Simulation summary

Q: What does r2SCAN meta-GGA give for tetragonal CdBeGe2P4 (No. 82)?
A: The elastic modulus C13 is 58.12 GPa, the elastic modulus C33 is 132.9 GPa, the elastic modulus C44 is 65.30 GPa, the Poisson's ratio (Hill) is 0.240, the polycrystalline longitudinal sound velocity is 6.079 km s⁻¹ and the isotropic aggregate VS is 3.557 km s⁻¹.